Q: What does PBE0-D3(BJ)//ωB97X-D3(BJ) give for the gas-phase dissociation Hf(EtCp)(NMe2)2 → Hf(EtCp)(NMe2) + NMe2 (remark: not checked against measurements)?
A: The BDE(0 K) is 3.93 eV.

Task: estimate the ωB97M-V//ωB97X-D3(BJ) result for the gas-phase dissociation TaMeCl → TaCl + CH3 (remark: not checked against measurements; includes a large, rough spin-orbit shift; a ground state's spin is unsure).
Answer: BDE(0 K) 2.88 eV

Q: What does PBE0-D3(BJ)//ωB97X-D3(BJ) give for the gas-phase dissociation InHF2 → InHF + F (remark: not checked against measurements)?
A: The BDE(0 K) is 4.60 eV.

Q: What does PBE0-D3(BJ)//ωB97X-D3(BJ) give for the TiBr2 + Br channel of gas-phase TiBr3 dissociation (remark: not checked against measurements)?
A: The BDE(0 K) is 3.76 eV.

Q: What does B2GP-PLYP-D3(BJ)//ωB97X-D3(BJ) give for the gas-phase dissociation GaMeF2 → GaF2 + CH3 (remark: not checked against measurements)?
A: The BDE(0 K) is 3.28 eV.

Q: What does B2GP-PLYP-D3(BJ)//ωB97X-D3(BJ) give for the TaCl(NH2) + Cl channel of gas-phase TaCl2(NH2) dissociation (remark: not checked against measurements; a ground state's spin is unsure)?
A: The BDE(0 K) is 4.96 eV.

Task: estimate the CCSD(T)//ωB97X-D3(BJ) result for the gas-phase dissociation SbOF2 → SbOF + F (remark: not checked against measurements).
Answer: BDE(0 K) 2.90 eV

Task: estimate the r2SCAN-D4//ωB97X-D3(BJ) result for the TaCl2 + Cl channel of gas-phase TaCl3 dissociation (remark: not checked against measurements; a ground state's spin is unsure).
Answer: BDE(0 K) 4.91 eV